Tl2NpBr2Cl4 (space group C2/m) was studied in r2SCAN+rVV10 shifted to the HSE06 gap, where its energy at which direct absorption first reaches 1 per micrometre equals 4.07 eV, its calculated offset of the absorption onset above the band gap equals 0.80 eV, its energy at which direct absorption first reaches 10 per micrometre equals 5.13 eV, its α_direct at λ = 589 nm equals 0.00 per μm and its ideal solar cell efficiency for a 0.5 μm thick absorber with direct absorption only equals 0.6 %.
Within r2SCAN, NaTlSnF6 (space group P312) is found to have an enthalpy of formation of -2.68 eV/atom.
Within r2SCAN, Sr2MgAg4Sn3 (space group P-4m2) is found to have a g(EF) of 0.44 per eV per atom.
Sc2RuZnC (space group P4/mmm) was studied in r2SCAN, where its ε1 at 633 nm equals 1.1 and its Im(ε) at 633 nm equals 20.
Within r2SCAN, ordered Hf0.5Zr0.5In (space group P4/mmm) is found to have a bulk modulus of 103 GPa.
Within r2SCAN, Y2Ir3Al (space group R-3m) is found to have an ε1 at 633 nm of 2.4 and an Im(ε) at 633 nm of 19.
RbPb2MoF8 (space group P2/m) was studied in r2SCAN+U, where its mean atomic volume equals 16.9 A^3/atom.
Within r2SCAN+rVV10, CaCrC (space group P4/nmm) is found to have a reflectivity at 450 nm of 32 %, a reflectivity at 550 nm of 46 %, a reflectivity at 633 nm of 40 % and a reflectivity at 650 nm of 41 %.
Ba3La3Cu6O14 (space group Fmm2) was studied in r2SCAN, where its net magnetic moment μ equals 0.00 Bohr magnetons per atom.
ordered Mg0.5Zn0.5 (space group Cmcm) was studied in r2SCAN, where its bare intraband plasma frequency ħω_p equals 7.61 eV, its lowest principal unscreened plasma frequency equals 6.28 eV, its lowest-energy plasmon equals 11.66 eV, its −ε′/ε″ (633 nm) equals 0.84, its total solar absorptance of an opaque surface equals 21 % and its visible light transmittance of a 10 nm film equals 11 %.
Within r2SCAN, MnPt6Au (space group P4/mmm) is found to have a total DOS at the Fermi energy calculated with SOC of 0.91 per eV per atom.
ordered Zr0.5Ti0.5Ga (space group P4/mmm) was studied in r2SCAN, where its wavelength of the dip in R(λ) equals 520 nm and its R_min at the reflectivity dip equals 46 %.
Within HSE06, NH4V3O7 (space group P-1) is found to have a calculated Eg of 2.19 eV.
Within r2SCAN+rVV10, CrGeOS (space group R3m) is found to have a mean atomic volume of 15.1 A^3/atom.
Within HSE06, Li2BeI4 (space group I-42m) is found to have a calculated Eg of 5.30 eV.
Ru2GaSn (space group Fm-3m) was studied in r2SCAN, where its G equals 86.6 GPa, its tensile modulus equals 228 GPa, its negative ratio of transverse to axial strain equals 0.32, its crystal density equals 10.8 g/cm^3, its bulk modulus −V(∂P/∂V) equals 209 GPa and its universal anisotropic index equals 0.16.
Ca4La2As3O2 (space group I4/mmm) was studied in r2SCAN, where its electron occupation of the 5d subshell per lanthanum atom equals 1.9, its DOS-weighted average of E − EF over occupied La 5d states equals -3.02 eV, its electron occupation of the 4f subshell per lanthanum atom equals 0.2, its DOS-weighted average of E − EF over occupied La 4f states equals -2.95 eV, its electron occupation of the 4s subshell per arsenic atom equals 1.7 and its DOS-weighted average of E − EF over occupied As 4s states equals -10.90 eV.
Ca2MgPd5Ga2 (space group P4/mbm) was studied in r2SCAN, where its ε1 at 633 nm equals -8.2 and its Im(ε) at 633 nm equals 10.
Within r2SCAN, Y2Pt6Si (space group R-3m) is found to have a mean atomic volume of 17.6 A^3/atom.
Within r2SCAN+rVV10, BaSn2Bi3 (space group Pmmn) is found to have a Ba 5d partial density of states at the Fermi level per eV per Ba atom of 0.29, a Sn 5s partial density of states at the Fermi level per eV per Sn atom of 0.039, a Sn 5p partial density of states at the Fermi level per eV per Sn atom of 0.25, a Bi 6s partial density of states at the Fermi level per eV per Bi atom of 0.016 and a Bi 6p partial density of states at the Fermi level per eV per Bi atom of 0.35.
Within r2SCAN, SrIr4In2Ge4 (space group I-42m) is found to have an electron occupation of the 5d subshell per iridium atom of 8.1, a centroid of the occupied Ir 5d PDOS (E_VBM = 0) of -3.15 eV, an electron occupation of the 5s subshell per indium atom of 1.3, a centroid of the occupied In 5s PDOS (E_VBM = 0) of -5.56 eV, an electron occupation of the 5p subshell per indium atom of 1.9 and a centroid of the occupied In 5p PDOS (E_VBM = 0) of -3.83 eV.
Within r2SCAN, LiLa2VO6 (space group P-1) is found to have a nearest-neighbour V–O distance of 1.69 angstrom, a nearest-neighbour Li–O distance of 1.95 angstrom and a nearest-neighbour La–O distance of 2.34 angstrom.
Within r2SCAN+rVV10, YScBr6 (space group C2) is found to have an electric field gradient Vzz at Y of 1.21 ×10²¹ V/m², a quadrupole asymmetry parameter for yttrium of 0.41, an electric field gradient Vzz at Sc of -0.24 ×10²¹ V/m², a quadrupole asymmetry parameter for scandium of 0.48, an absolute value of eQV_zz/h at the scandium nucleus of 1.28 MHz and a highest zero-field quadrupole resonance frequency of the Sc nuclei of 0.268 MHz.
Within r2SCAN+rVV10, C8H10FN3O5 (space group P2_1) is found to have an energy above hull (E_hull) of 286 meV per atom, a cohesive energy (E_coh) of 4.71 eV/atom and a crystal density of 1.74 g/cm^3.